We ran r2SCAN meta-GGA on the (11-1) facet of triclinic CaC₂ (space group P-1, no. 2) and found that its surface energy γ is 0.7 J/m².